kesterite Ag2ZnGeS4 / r2SCAN / E_form: -0.5 eV per atom [measured: Ag2ZnGeS4 (phase not stated): formation enthalpy -448.9 kJ/mol (298.15 K, from equilibrium with GeS, Ge and ZnS, extrapolated from about 500 K, EMF of galvanic cells)]
K2In2SiGe3O12 (P1) / LDA (remark: doubtful: it includes the strain energy of another functional's geometry) / E_form: -2.2 eV per atom
orthorhombic hafnium tantalum silicide HfTa3Si2 (Fmm2) / r2SCAN / E_form: -0.6 eV per atom
hexagonal calcium gold arsenide CaAuAs (P6_3mc) / HSE06 (remark: doubtful: it includes the strain energy of another functional's geometry) / E_form: -0.9 eV per atom
SiP (P63/mmc) / r²SCAN+D3(BJ) / E_form: 0.1 eV per atom [measured: SiP (Cmc21): formation enthalpy -62 kJ/mol (298 K, relative to white phosphorus)]
CaNiPb (P4/nmm) / PBEsol / E_form: -0.3 eV per atom
Cs3RbN6I2 (P4) / HSE06 / E_form: -0.6 eV per atom
monoclinic Lu4 N2 S1 Se1 Te1 (Cm) / vdW-DF-C09 (remark: doubtful: it includes the strain energy of another functional's geometry) / E_form: -1.9 eV per atom
tetragonal Cl5 F1 Pb2 (I4mm) / vdW-DF3-opt2 (remark: doubtful: it includes the strain energy of another functional's geometry) / E_form: -1.1 eV per atom
orthorhombic lithium oxide LiO8 (F222) / PBEsol / E_form: -0.4 eV per atom
trigonal ordered Mg0.5Hg0.5Se0.5Te0.5 (P3m1) / PET-OMat-S (machine-learned potential) / E_form: -0.6 eV per atom
monoclinic ordered Al0.5Ga0.5S (Cm) / SG4 (remark: doubtful: it includes the strain energy of another functional's geometry) / E_form: -0.7 eV per atom
tetragonal Ca-Ti-Ir compound CaTiIr (P4/nmm) / HSE06 (remark: doubtful: it includes the strain energy of another functional's geometry) / E_form: -0.6 eV per atom
tetragonal Y-Ag-Cu compound YAgCu (I4mm) / optB88-vdW / E_form: -0.3 eV per atom
monoclinic calcium tin lead telluride Ca4SnPbTe6 (C2/m) / HSE06 / E_form: -1.3 eV per atom
monoclinic La-Hf-Hg-In compound LaHf2Hg3In6 (C2/m) / PBEsol / E_form: -0.3 eV per atom
cubic Zr-Ta-Nb compound ZrTaNb2 (Fm-3m) / RPA@r²SCAN / E_form: 0.1 eV per atom
hexagonal magnesium hafnium indium carbide MgHf4InC2 (P-6m2) / r2SCAN / E_form: -0.7 eV per atom
tetragonal TiB2 (titanium diboride) (I4_1/amd) / MACE-MPA-0 (machine-learned potential) / E_form: -1.0 eV per atom [measured: TiB2 (P6/mmm): formation enthalpy -70 kcal/mol (298 K)]
hexagonal Cd-La-Sn compound CdLaSn (P6_3/mmc) / r²SCAN+SOC / E_form: -0.7 eV per atom
monoclinic niobium tin platinum selenide NbSn2PtSe8 (P2/m) / rVV10 / E_form: -0.4 eV per atom
monoclinic B2 Ba1 Ca1 O5 (C2) / PBEsol / E_form: -2.8 eV per atom
rhombohedral Ca1 S4 Sb2 (R-3m) / r²SCAN+D3(BJ) / E_form: -0.9 eV per atom
orthorhombic Hf-Ta-W compound HfTaW (Imma) / MS1 / E_form: -0.1 eV per atom